zinc-blende CdTe, Si_Te center, x_Si = 12.5% / r²SCAN / lattice parameter a: 6.488 Å / average nearest-neighbor distance at the 4-coordinate dopant site: 2.608 Å / change in cell volume per atom: -3.201 %
TiMo3S4Se4 in P3m1, P_S center (site 1 of 4), substitution level 1/16 / r2SCAN+D3(BJ) / lattice parameter a: 3.279 Å / c: 24.98 Å / average nearest-neighbor distance at the 3-coordinate dopant site: 2.409 Å / change in cell volume per atom: -0.466 %
Al8P6AsSb in Amm2, Se substituting for As, 1 in 4 / r²SCAN / lattice parameter a: 7.897 Å / lattice parameter b: 7.909 Å / c: 11.15 Å / average nearest-neighbor distance at the 4-coordinate dopant site: 2.503 Å / change in cell volume per atom: -0.234 %
Hf3TiSe6Te2 in P2/m / r2SCAN+D3(BJ) / lattice parameter a: 6.507 Å / lattice parameter b: 3.739 Å / c: 12.72 Å
HfNbSeTe3 in Pm / r2SCAN+D3(BJ) / lattice parameter a: 6.516 Å / lattice parameter b: 3.751 Å / c: 6.694 Å
Ta6C3N in R3 / r²SCAN / lattice parameter a: 5.402 Å / c: 15.02 Å
MnRuRhGe in F-43m / PBEsol / lattice parameter a: 5.960 Å / crystallographic density D_x: 10.40 g/cm³ / mean nearest-neighbour (NN) spacing: 2.581 Å / average distance d_avg from Ge to the 8 nearest atoms: 2.581 Å
SrAgBi in Pnma / PBEsol / lattice parameter a: 8.070 Å / lattice parameter b: 4.928 Å / c: 8.458 Å / crystallographic density D_x: 7.987 g/cm³ / mean nearest-neighbour (NN) spacing: 3.043 Å / closest atom–atom distance: 2.885 Å
ZrGeO4 in I4_1/a, Sc_Ge center, substitution level 1/8 / r²SCAN / lattice parameter a: 4.910 Å / c: 10.57 Å / average nearest-neighbor distance at the 4-coordinate dopant site: 1.978 Å / change in cell volume per atom: 1.352 %
SnGe7SeTe7 in P1, Bi_Ge center (site 4 of 7), substitution level 1/14 / PBEsol / lattice parameter a: 4.173 Å / lattice parameter b: 7.316 Å / c: 14.70 Å / average nearest-neighbor distance at the 6-coordinate dopant site: 3.110 Å / change in cell volume per atom: 0.736 %
Cu2HgSnTe4 in I-42m, Ni_Sn center, substitution level 1/4 / r²SCAN / lattice parameter a: 6.193 Å / c: 12.25 Å / average nearest-neighbor distance at the 4-coordinate dopant site: 2.501 Å
RuB2, thin (100)-oriented layer, thickness: approx. 10 Å / PBEsol / lattice parameter a: 4.024 Å / lattice parameter b: 4.625 Å / mean nearest-neighbour (NN) spacing: 1.896 Å / thickness excluding van der Waals radii: 8.428 Å